Compound; Space group; System; Functional; Bulk modulus [GPa]
LiNbIrIn; F-43m; -; vdW-DF-C09; 177
MgHg3Te4; R3m; -; LDA; 49
AlTaHf; P63/mmc; lattice parameters set to TiTaAl values; PBEsol; 217
GaNiW4S8; F-43m; -; PET-OMat-S (machine-learned potential); 113
Ni2CoTa; Pmmn; -; EAM (force field); 209
BiCdAu6; Pmm2; -; PBEsol; 126
Hf3RuRh2; P4/mmm; -; MACE-MPA-0 (machine-learned potential); 169
cubic TaNaO3; Pm-3m; -; HSE06; 217
InAlO3; R3c; -; r2SCAN; 190
Cu5Al2Ni; Pmmm; -; PET-OMat-S (machine-learned potential); 136
GaFe2Mn4Ge; Pmmm; -; PBEsol; 199
Cu3Ta; Fm-3m; -; r2SCAN; 193
Ni5Ru4; I4/mmm; -; PBEsol; 272
Zn3Be3SeTe5; P3m1; -; PBEsol; 57
NiCs2IClBr2; Pm; lattice parameters set to Cs2PtIClBr2 values; PET-OMat-S (machine-learned potential); 7
Pb3MgSr2; Cm; -; MACE-MPA-0 (machine-learned potential); 26